Formula & Space group & Case & Method & Remark & Formation energy [eV] \\
\hline
La₄Pt₃Ni & Pmm2 & Niᵢ⁰, 32-atom cell, from the pure elements & r2SCAN+rVV10 & - & 0.5 \\
Ga₃Al₅PAs₇ & Pm & V_{As}⁰ (site 7 of 7), 32-atom cell, from the pure elements & vdW-DF-cx & doubtful: it includes the strain energy of another functional's geometry & 3.3 \\